First-principles data

| Crystal | Space group | Method | Result |
|---|---|---|---|
| ScRh2Sb | Fm-3m, no. 225 | r²SCAN | mass density 9.36 g/cm³; E_compound − E_competing phases 66 meV per atom; cohesive energy 5.19 eV per atom; D(E_F) 0.92 per eV per atom |
| Y2ZrO5 | P21/c, no. 14 | r²SCAN | clamped-ion dielectric permittivity ε(∞) 4.21; lowest zone-center optical phonon frequency 76 cm⁻¹; max. Gamma-point phonon frequency (incl. LO/TO splitting) 741 cm⁻¹; average frequency of the IR-active modes 122 cm⁻¹ |